DFT results

formula, space group, case, theory, remark, result, measured
HfNF, P21/c, -, r2SCAN, -, strongest IR peak position 493 cm-1; highest infrared intensity among the vibrational modes 1010 km/mol; total intensity of the IR-active modes 3652 km/mol; wavenumber of the highest-lying longitudinal polar phonon 854 cm-1, -
zincblende cadmium(II) telluride, -, hole-type charge carriers, PBEsol on HSE06 bands with spin–orbit coupling, -, total density-of-states effective mass at room temperature 0.79 m₀; effective density of states (300 K) 1.8 ×10¹⁹ per cm³; modeled Seebeck coefficient at a carrier concentration of 1 × 10¹⁸ cm⁻³ and 300 K 450 μV/K; highest model-predicted power factor (PF) at room temperature 14 μW/(cm K²); high-frequency dielectric constant 7.30; static dielectric constant 10.4, -
CsMoO3(IO3), Pna21, -, r2SCAN, signs depend on the cell's orientation, electro-optic coefficient r33 35.1 pm/V; electro-optic coefficient r42 4.22 pm/V; electro-optic coefficient r23 3.02 pm/V; electro-optic coefficient r51 2.39 pm/V; electro-optic coefficient r13 0.69 pm/V, -
CaMnTiP3O12, Cc, -, r2SCAN+U and HSE06, -, high-frequency dielectric constant 3.19; ε_ionic 7.67; refractive index 1.78; birefringence 0.035; below-gap reflectance 0.079; α_el 23.2 Å³ per formula unit, -
Ru2MgO6, P321, at T = 600 K, r2SCAN, -, phonon thermal conductivity along the a axis 7.4 W m-1 K-1; lattice thermal conductivity along the b axis 7.4 W m-1 K-1; lattice thermal conductivity along [001] 8.9 W m-1 K-1, -
CaNi3(CO3)4, R32, -, r2SCAN+U, -, shortest C–O bond length 1.28 Å; shortest Ni–O bond length 2.02 Å; shortest Ca–O bond length 2.38 Å, -
RbFeCl3·2H2O, Pcca, -, r2SCAN+U and HSE06, -, high-frequency dielectric constant 2.66; ε_ionic 6.26; refractive index 1.63; birefringence 0.095; below-gap reflectance 0.058; α_el 14.8 Å³ per formula unit, -
ordered ZnTe0.5Se0.5, R3m, -, r2SCAN, -, NLO coefficient d_powder 31.1 pm/V; largest nonlinear optical coefficient d with fundamental and second harmonic polarised in the same direction 52.2 pm/V; Miller's delta 0.129 pm/V, -
InAgSiS4, I-4, at T = 600 K, r2SCAN, -, phonon thermal conductivity along the a axis 0.86 W m-1 K-1; lattice thermal conductivity along the b axis 0.86 W m-1 K-1; lattice thermal conductivity along [001] 0.84 W m-1 K-1, -
Cr2VS4, Cm, -, r2SCAN and HSE06, -, maximum longitudinal piezoelectric modulus e 0.78 C m⁻²; largest longitudinal piezoelectric charge coefficient 5.5 pC/N; max. shear d coefficient 7.6 pC/N; absolute value of the hydrostatic piezoelectric charge coefficient 1.7 pC/N; piezoelectric voltage constant g_33 maximized over crystal orientation 41.6 mV m/N; maximum k_t² 2.3 %, -
Mn2SiSe4, Pnma, -, r2SCAN, -, Mn-projected ⟨ω_ph⟩ 129 cm-1; Si-projected ⟨ω_ph⟩ 357 cm-1; Se-projected ⟨ω_ph⟩ 142 cm-1, -
farringtonite Mg3(PO4)2, P21/c, -, r2SCAN, -, formation energy relative to the convex hull 0.0 meV/atom; cohesive energy 5.52 eV per atom; mass density 2.76 g/cc, "density 2.76 g/cm³ (farringtonite, calculated X-ray density)"
hexagonal zirconium(II) oxide, -, -, r2SCAN, -, √⟨u²⟩ per Cartesian component for Zr at 298 K 0.050 Å; √⟨u²⟩ per Cartesian component for O at 298 K 0.064 Å, -
AlRhRuTi, F-43m, -, HSE06 with spin–orbit coupling, -, undoped electrical conductivity over relaxation time at room temperature 0.0010 ×10¹⁸ per Ω m s; undoped electrical conductivity over relaxation time at 600 K 0.22 ×10¹⁸ per Ω m s; undoped electrical conductivity over relaxation time at 900 K 1.7 ×10¹⁸ per Ω m s, -
palmierite-type strontium orthovanadate, -, hole-type charge carriers, r2SCAN with spin–orbit coupling, -, thermopower at room temperature for a doping level of 1e+18 cm⁻³ 770 μV/K; thermopower at room temperature for a doping level of 1e+19 cm⁻³ 571 μV/K; thermopower at room temperature for a doping level of 1e+20 cm⁻³ 374 μV/K; thermopower at room temperature for a doping level of 1e+21 cm⁻³ 182 μV/K, -
schafarzikite-type NiSb2O4, -, -, r2SCAN+U and HSE06, -, high-frequency dielectric constant 4.53; ε_ionic 4.96; refractive index 2.13; birefringence 0.058; below-gap reflectance 0.130; α_el 13.7 Å³ per formula unit, -